| crystal | space group | case | functional | remark | result |
|---|---|---|---|---|---|
| Zr2Co2Sn | - | (100) film, about 11 Å thick (on the ordered crystal's own axes), with Fe for the outermost Co | HISS | doubtful | E_vac − E_F 3.63 eV |
| Ca2Pt2GaSn3 | Cm | (010) surface, 10.9 Å film | r²SCAN | - | density of electronic states g(E) within roughly 0.2 eV on either side of the Fermi level 0.331 states/eV per atom |
| TiPd2In | Fm-3m | (110) surface, 4.5 Å film | HISS+SOC | - | E_vac − E_F 4.24 eV |
| Cs3PtH5 | P4/mbm | Au substituting for Pt, 1 in 4 | HSE | - | calculated largest gap near E_F 2.311 eV; calculated gap between the highest occupied and lowest unoccupied levels 0.420 eV; total magnetization of the cell 1 μB; largest atomic spin magnetic moment 0.066 μB |
| tetragonal TiNbMo2 | P4/mmm, No. 123 | silver-on-molybdenum substitution, 1/16 substitution | HSE | - | density of electronic states g(E) within roughly 0.4 eV on either side of the Fermi level 0.867 states/eV per atom |
| tetragonal CrNi6Sn | P4/mmm, No. 123 | manganese-on-chromium substitution, 1/4 substitution | r²SCAN | doubtful: the cells may be in different spin or electronic states, so their differences needn't come from the stated change | a-axis length 3.633 angstrom; c lattice constant 7.177 angstrom; mean dopant-site bond length (CN = 12) 2.524 angstrom; volume change per atom 0.880 % |
| V2GaC | P63/mmc | Y substituting for V, 25% Y | GGA-PBEsol | doubtful: the average over energy may be far from the value at the Fermi level itself, and can even change the other way | density of electronic states g(E) within roughly 0.4 eV on either side of the Fermi level 0.562 states/eV per atom |
| trigonal Pb2CdI6 | P-31m, No. 162 | - | rev-vdW-DF2 | without LO-TO splitting | highest optical phonon frequency at Γ 116 cm-1 |
| ScAlO3 perovskite | Pnma | Mn substituting for Al, 1 in 8 | RS-DDH | - | calculated largest gap near E_F 3.955 eV; calculated gap between the highest occupied and lowest unoccupied levels 3.955 eV; total magnetization of the cell 4 μB; largest atomic spin magnetic moment 3.425 μB |
| rhombohedral Cd3Hg2SeTe4 | R3m, No. 160 | - | r²SCAN | - | heat of formation -0.44 eV atom⁻¹ |
| L12 TiIr3 | Pm-3m, No. 221 | (111) surface plane, 11.1 Å thick layer | HSE | - | density of electronic states g(E) within roughly 0.2 eV on either side of the Fermi level 0.557 states/eV per atom |
| tetragonal SnS2 | I4_1/amd, No. 141 | lutetium-on-tin substitution, 1/8 substitution | r²SCAN | doubtful: the moment doesn't fit the electron count, so bands are partly filled on this k-mesh | total magnetization of the cell 0.521 μB; largest atomic spin magnetic moment 0.058 μB |
| tetragonal BaPtPdIn2 | P4/nmm, No. 129 | (100) surface plane, 7.1 Å thick layer | WC | doubtful: the cells may differ in a second way, such as a distortion that only some of them made, so their differences needn't come from the stated change | density of electronic states g(E) within roughly 0.2 eV on either side of the Fermi level 0.434 states/eV per atom |
| orthorhombic Sr2Ag | Pnma, No. 62 | (100) surface plane, 8.8 Å thick layer | GGA-PBEsol | - | density of electronic states g(E) within roughly 0.2 eV on either side of the Fermi level 0.781 states/eV per atom |
| tetragonal ZrCo4Ge6 | I-42m, No. 121 | (001) surface plane, 4.3 Å thick layer | DFT-LDA | doubtful: it includes the strain energy of another functional's geometry | specific surface energy 1.81 J/m² |
| Y3Ni2AuIn3 | P-62m | - | PET-OMat-S (machine-learned potential) | - | heat of formation -0.57 eV atom⁻¹ |